| Formula | Space group | Case | Functional | Remark | Result |
|---|---|---|---|---|---|
| amorphous In-Ga-Zn oxide (In:Ga:Zn = 2:1:2) | - | nearest metal to an H on metal at an O vacancy holding one H (charge +1) | HSE06 ΔSCF on r2SCAN geometries | not checked against measurements; a learned potential made the glass | 1σ spread of the Ga 2p core-level binding-energy shift over 6 sites where that atom is Ga 0.13 eV |
| dissociative (e,2e) ionization of gas-phase C₂F₅I to CF₃⁺ and neutral CF₂I | - | parent molecule: pentafluoroiodoethane | CCSD(T)//ωB97X-D3(BJ) | - | 0 K thermochemical threshold energy 12.94 eV |
| silicon (Si) | Fd-3m | Si PKA, single 17.2 eV recoil along [1 -0.62 0.12] in a 144-atom cell at 0 K, 4-fold Si coordination, launched 43° from the vector to a bonded neighbour, initial line of flight passing 1.0 Å from the Si atom 3.7 Å ahead | r2SCAN molecular dynamics | from the last frame, without relaxing | number of surviving Si vacancies 1; number of surviving interstitials, off-site atoms and antisites 1; like-atom replacement count 1; final PKA displacement 4.5 Å |
| non-crystalline InGaZnO₄ formed by cooling at 3 kelvin per picosecond | - | O atom (bonded to 1 In and 2 Ga; 2.92 Å from the defect) at an O vacancy holding two H (charge 0; as two H on metals; the missing O was bonded to 2 In and 1 Ga; nearest metals Ga at 1.9 Å, In at 2.0 Å, In at 2.5 Å, Zn at 3.1 Å and Ga at 3.4 Å) | HSE06 on r2SCAN geometries | such values missed their lab check; a learned potential made the glass | ¹⁷O QCC (C_Q) 6.54 MHz |
| β-gallium oxide | - | V_O-V_O pair, at O sites with 3 Ga neighbors (average 1.91 Å) and 3 Ga neighbors (average 1.87 Å), spin moment 1 μB in the +1 charge state and 0 μB in the 0 charge state, with the 0 charge state in a metastable structure | HSE06 | one charge is never the lowest (negative U); such energies were too low in their lab check | vertical photoionization energy for electron emission from charge state 0 2.08 eV |
| elementary step N₂O* → N₂* + O* on CO-covered Ru(0001) with 7.9 preadsorbed CO per nm² | - | periodic surface cell of 1.02 square nanometres | optB88-vdW//rev-vdW-DF2 | not checked against measurements | surface reaction energy ΔE, each adsorbate in its own cell -2.65 eV |
| gas-phase dissociation AlH(NMe2)⁺ → Al(NMe2) + H⁺ | - | - | ωB97M-V//ωB97X-D3(BJ) | not checked against measurements | ΔE of dissociation at 0 K 8.55 eV |
| periclase (magnesium oxide) | - | Se_O center, charge state 0, 1×10²⁰ defects per cm³ | HSE06 (partly with r2SCAN force constants) + T-matrix and Boltzmann transport | the same calculation in r2SCAN missed its lab check | mean defect-induced phonon scattering rate at 2 THz 0.77 ns⁻¹; mean defect-induced phonon scattering rate at 3 THz 4.5 ns⁻¹; mean defect-induced phonon scattering rate at 4 THz 23 ns⁻¹; mean defect-induced phonon scattering rate at 6 THz 180 ns⁻¹; mean defect-induced phonon scattering rate at 8 THz 190 ns⁻¹; mean defect-induced phonon scattering rate at 12 THz 240 ns⁻¹ |
| gaseous CoBr(CO)2⁺ | - | quartet, cation of: bromodicarbonylcobalt | ωB97X-D3(BJ) | - | Hirshfeld atomic charge of Co 0.48 e; Hirshfeld atomic charge of Br -0.05 e; Hirshfeld charge on each CO ligand 0.28 e; Hirshfeld spin density on Co 2.60; Hirshfeld spin density on Br 0.31; spin population of each coordinated CO from Hirshfeld analysis 0.05 |
| gas-phase reaction In(NCO)3 → In(NCO)2 + NCO | - | - | a collision-limit estimate on ωB97M(2)//PBE0-D3(BJ) | not checked against measurements | log10 of the upper limit to the high-pressure-limit rate constant (s⁻¹) at 200 °C -20.1; log10 of the upper limit to the high-pressure-limit rate constant (s⁻¹) at 300 °C -13.3; log10 of the upper limit to the high-pressure-limit rate constant (s⁻¹) at 400 °C -8.5 |
| YAl₃N₄ | Cm | Coᵢ center, ordered alloy | HSE06 | - | d_min(Co–N), q = +3 1.92 Å; d_min(Co–N), q = +2 1.95 Å; d_min(Co–N), q = +1 1.81 Å; d_min(Co–N), q = 0 1.83 Å; d_min(Co–N), q = -1 1.95 Å |
| gas-phase ion-pair formation e⁻ + Si(iBu)F2 → SiF2⁻ + iBu⁺ (rearranged) + e⁻ | - | - | ωB97M-V//ωB97X-D3(BJ) | not checked against measurements | 0 K thermochemical threshold energy 7.65 eV |